Task: estimate the HSE06 ΔSCF on r2SCAN+rVV10 geometries result for a surface O atom (bonded to H and Si, and to Hf of the adsorbate; donating an H bond to O; 0.1 Å below the adsorbate-free surface's top heavy atom) beside the adsorbed product of the step O-HfI3* + H2O → O-HfI2(OH)* + HI (earlier: HfI4 binds at O-H and loses I as HI) on (101) surface of α-cristobalite SiO2 with a single-silanol density of 4.9 nm⁻² (coverage 0.61 per nm²) (remark: its lab check passed, but had no case like this; the product may have lower forms).
Answer: O 1s core-level binding energy (CLBE, from the surface's pre-adsorption vacuum level, aligned to one measured peak) 539.39 eV and O 1s binding energy shift relative to the substrate peak 1.44 eV